{"compound": "GeLi2S3TeZn", "space_group": "P1, #1", "method": "r2SCAN+rVV10", "flatness of the Wulff polyhedron": 1.111, "elongation of the crystal's equilibrium form": 1.07}
{"compound": "Hf2Pd3Zn", "space_group": "P4mm", "system": "(110) surface", "method": "r²SCAN", "remark": "on (110), next to Hf and Pd", "adsorption energy ΔE_ads of H2S dissociated into neighboring fragments, calculated with r2SCAN [eV]": -2.07}
{"compound": "In31RuS32Te16", "space_group": "Cm, #8", "method": "r2SCAN+rVV10", "ρ [g cm⁻³]": 4.56, "decomposition energy ΔEd (compound minus competing phases) [meV per atom]": 71, "cohesive energy of the solid [eV atom⁻¹]": 3.42}
{"compound": "MnO3Se", "space_group": "Pnma, #62", "method": "r2SCANh", "calculated Eg [eV]": 4.27}
{"compound": "Ir4Pr3Si4", "space_group": "Immm, #71", "method": "r²SCAN", "formation energy [eV atom⁻¹]": -1.06}
{"compound": "Ni12Pt3Al", "space_group": "P4/mmm", "method": "r²SCAN", "shear modulus [GPa]": 93, "Young's modulus E [GPa]": 243}
{"compound": "Bi2SrTe4", "space_group": "Pnma, #62", "method": "r²SCAN", "bulk elastic modulus [GPa]": 37}
{"compound": "Ba3CuAu2", "space_group": "Pnma", "method": "r2SCAN+rVV10", "formation energy [eV atom⁻¹]": -0.50}
{"compound": "SbAsO4", "space_group": "P21/m", "method": "HSE06", "calculated Eg [eV]": 4.71}
{"compound": "B3Ru2", "space_group": "P63/mmc, #194", "system": "(10-12) surface plane", "method": "LDA", "surface formation energy [J m-2]": 3.32}
{"compound": "GaIn3O6", "space_group": "Ia-3, #206", "method": "r²SCAN", "average volume per atom [Å^3/atom]": 12.3}
{"compound": "NiTi2", "space_group": "Fd-3m, #227", "method": "r²SCAN", "remark": "the magnetic order is undecided", "magnetization M [Bohr magnetons per atom]": 0.09}
{"compound": "CeFe4Al8", "space_group": "I4/mmm", "system": "(100) surface", "method": "RPBE", "RPBE ΔE_ads(*O) [eV]": -1.70, "RPBE ΔE_ads(*N) [eV]": -1.45, "difference in energy of adsorption (N minus O) at the GGA-RPBE level [eV]": 0.25}
{"compound": "Sr-hardystonite (O7Si2Sr2Zn)", "method": "r2SCAN+rVV10", "calculated Eg [eV]": 4.55}
{"compound": "AgCuGeTe4Zn", "space_group": "I-4, #82", "system": "(100) surface plane", "method": "r²SCAN", "surface formation energy [J m-2]": 0.52}
{"compound": "BCFe2Sc", "space_group": "Cmcm, #63", "system": "(112) surface plane, slab: large", "method": "learned potential, on a structure that it relaxed and DFT didn't", "H adsorption energy from a machine-learned potential (geometry optimized with that potential, not DFT) [eV]": -0.78}